Calculated properties

r2SCAN ΔSCF on r2SCAN+rVV10 geometries gives a C atom (in C7H15N2, which has no bond to the surface; bonded to H and 2 C) of reacted N,N'-dimethyl-2,4-pentanediimine (enamine) (turned into C7H15N2 (with H from the slab, with no bond to the surface)) on α-cristobalite SiO2(101) surface with 4.9 single silanol groups per nm² (coverage = 0.61/nm2) (remark: its lab check passed, but had no case like this; other products may be lower) a C 1s core-level binding energy (CLBE, from the surface's pre-adsorption vacuum level, aligned to one measured peak) of 290.12 eV. r2SCAN ΔSCF on r2SCAN+rVV10 geometries predicts that a C atom (in C6H18N3Si; bonded to 3 H and N; C-N 1.48 Å; one of 5 alike) of reacted SiH(NMe2)3 (split into C6H18N3Si (on Ru) and H (on Ru)) on pristine ruthenium (0001) substrate (coverage = 0.99/nm2) (remark: its lab check passed, but had no case like this; other products may be lower) has a C 1s core-level binding energy (CLBE, Fermi-level reference, aligned to one measured peak) of 285.42 eV. r2SCAN ΔSCF on r2SCAN+rVV10 geometries predicts that a C atom (bonded to 3 H and Si; one of 3 alike) of intact adsorbed SiMe3(NMe2) on hydroxylated monoclinic HfO2(-111) surface (2.3 terminal OH/nm², 2.3 bridging OH/nm²) (coverage = 0.76/nm2) (remark: its lab check passed, but had no case like this) has a C 1s core-level binding energy (CLBE, from the surface's pre-adsorption vacuum level, aligned to one measured peak) of 289.55 eV.